DFT (r2SCAN) run on KHgTl (P63/mmc) finished: energy of formation = -0.20 eV per atom
DFT (r2SCAN) run on SrLaMn2O6 (Fm-3m, #225) finished: energy of formation = -2.84 eV per atom
DFT (r2SCAN) run on ZrNi3Be2 (P-62m) finished: energy of formation = -0.37 eV per atom
r²SCAN+rVV10 run on YIrI (P-3m1, #164) finished: energy of formation = -1.20 eV per atom
hybrid DFT (HSE06) run on NaFeO2 (Pna21) finished: energy of formation = -1.80 eV per atom [experimental value: formation enthalpy -698.3 kJ/mol, or -1.809 eV/atom (orthorhombic, 298 K)]
DFT (r2SCAN) run on Li4MnO2F3 (C2/m, #12) finished: energy of formation = -2.77 eV per atom
r²SCAN+rVV10 run on HT-Li3InBr6 finished: energy of formation = -1.42 eV per atom
r²SCAN+U+rVV10 run on SrMn2O4 (Ama2, #40) finished: energy of formation = -2.39 eV per atom
DFT (r2SCAN) run on Cr4GeS8 (F-43m, #216) finished: energy of formation = -0.88 eV per atom
DFT (r2SCAN) run on YAu2Ga2 (I4/mmm, #139) finished: energy of formation = -0.64 eV per atom
r²SCAN+rVV10 run on Cs2ThO3 (P6_3/mcm, #193) finished: energy of formation = -2.65 eV per atom
DFT (r2SCAN) run on NaBeSbF6 (P2_1, #4) finished: energy of formation = -2.92 eV per atom
DFT (r2SCAN) run on LaCuAu (P6_3/mmc, #194) finished: energy of formation = -0.60 eV per atom
DFT (r2SCAN) run on ZnWMoO7 (P2_1, #4) finished: energy of formation = -2.04 eV per atom
DFT (r2SCAN) run on AmIn (P4/mmm, #123) finished: energy of formation = -0.46 eV per atom
r²SCAN+U run on NaMnCrO4 (Imma, #74) finished: energy of formation = -2.09 eV per atom
hybrid DFT (HSE06) run on K2HgPdF6 (Fm-3m) finished: energy of formation = -2.02 eV per atom
DFT (r2SCAN) run on WCrSi (Cmcm, #63) finished: energy of formation = -0.17 eV per atom
DFT (PBE) run on SrNiBN (P4/nmm, #129) finished: energy of formation = -0.73 eV per atom
r²SCANh run on rock-salt LaN (Fm-3m, #225) finished: energy of formation = -1.54 eV per atom [experimental value: formation enthalpy -72 kcal/mol (298 K)]
DFT (PBE) run on CrNi2B3 (Cmcm, #63) finished: energy of formation = -0.32 eV per atom
DFT (r2SCAN) run on TlCo2SbO6 (P63/m), no spin finished: energy of formation = -1.33 eV per atom
DFT (r2SCAN) run on ScPdIn2 (Cmcm) finished: energy of formation = -0.64 eV per atom
r²SCAN+U run on Mg3MnO4 (R-3m, #166) finished: energy of formation = -2.77 eV per atom
r²SCAN+U+rVV10 run on WMoCl6 (P-31m, #162) finished: energy of formation = -1.16 eV per atom
DFT (PBE) run on LiAuI4 (P21/c) finished: energy of formation = -0.45 eV per atom
DFT (r2SCAN) run on AlPO4 (P6_3, #173) finished: energy of formation = -2.84 eV per atom [experimental value: AlPO4 (phase not stated): formation enthalpy -1733.8 kJ/mol, or -2.9949 eV/atom (single crystal, 298 K)]
DFT (r2SCAN) run on LaAgTiO4 (P4/nmm, #129) finished: energy of formation = -2.81 eV per atom
DFT (PBE) run on Li2Rh3B2 (Pbam, #55) finished: energy of formation = -0.50 eV per atom
r²SCAN+rVV10 run on KAgPdCl6 (R3) finished: energy of formation = -1.01 eV per atom
DFT (r2SCAN) run on LaRu4B4 (P42/n) finished: energy of formation = -0.53 eV per atom
DFT (r2SCAN) run on MnNb4N5 (Pmm2, #25) finished: energy of formation = -1.15 eV per atom